{"compound": "CNH2* dissociation into NH2* and C* on the Al-terminated Al3Ti(110) surface", "method": "harmonic transition-state theory on rev-vdW-DF2", "remark": "this method missed its lab check on barriers; a lower minimum than the products' lies just after the saddle", "common logarithm of the rate constant of the back reaction in s⁻¹ per site, at 300 °C and unit coverages": 0.2}
{"compound": "Al(N(CH3)2)2(ad) + TiBr4(ad) → Al(N(CH3)2)2Br(ad) + TiBr3(ad) on γ-TiAl(110) (Al-terminated)", "method": "harmonic transition-state theory on r2SCAN+rVV10//rev-vdW-DF2", "remark": "the same calculation in rev-vdW-DF2 missed its lab check on barriers; the energy of spin polarization is rev-vdW-DF2's; the program warned about an electronic state; close to its periodic image, so may depend on the cell's size; the slab's lower magnetic state isn't used", "common logarithm of the rate constant of the back reaction in s⁻¹ per site, at 300 °C and unit coverages": 10.2}
{"compound": "Ni/Si-terminated NiSi(111): SiCl2OC(CH3)(CHC(CH3)(O))* -> acac* + SiCl2*", "system": "acac: acetylacetonate", "method": "harmonic transition-state theory on optB88-vdW//rev-vdW-DF2", "remark": "the same calculation in rev-vdW-DF2 missed its lab check on barriers", "common logarithm of the rate constant of the back reaction in s⁻¹ per site, at 300 °C and unit coverages": 4.7}
{"compound": "the reaction cyclo[CH(SiI2)CHCHCHCH]* → (Cp)* + SiI2* on Si-terminated C54-TiSi2(111)", "method": "harmonic transition-state theory on r2SCAN+rVV10//rev-vdW-DF2", "remark": "the same calculation in rev-vdW-DF2 missed its lab check on barriers; the surface itself rearranges", "common logarithm of the rate constant of the back reaction in s⁻¹ per site, at 300 °C and unit coverages": 7.9}
{"compound": "*MoOCl4 + *SiCl3 → *MoOCl3 + *SiCl4 on Si-terminated tetragonal-phase MoSi2(112)", "method": "harmonic transition-state theory on RPBE//rev-vdW-DF2", "remark": "a lower path, on which other bonds change too, may exist; a much lower path may exist; further bonds break past the saddle", "common logarithm of the rate constant of the back reaction in s⁻¹ per site, at 300 °C and unit coverages": -3.4}
{"compound": "N2H4* + F* → NH2NH* + HF* step on the (110) surface of W", "method": "harmonic transition-state theory on rev-vdW-DF2", "remark": "this method missed its lab check on barriers", "common logarithm of the rate constant of the back reaction in s⁻¹ per site, at 300 °C and unit coverages": 8.2}
{"compound": "the reaction AlBr* + H* → Al* + HBr* on Al-terminated Al3Ta(110)", "method": "harmonic transition-state theory on r2SCAN+rVV10//rev-vdW-DF2", "remark": "the same calculation in rev-vdW-DF2 missed its lab check on barriers; only an estimate, as no saddle converged", "common logarithm of the rate constant of the back reaction in s⁻¹ per site, at 300 °C and unit coverages": 12.7}
{"compound": "H transfer from adsorbed CH3OH to adsorbed acac, giving Hacac* + CH3O*, on Rh(111)", "system": "Hacac: acetylacetone (enol), acac: acetylacetonate", "method": "harmonic transition-state theory on RPBE//rev-vdW-DF2", "common logarithm of the rate constant of the back reaction in s⁻¹ per site, at 300 °C and unit coverages": 9.7}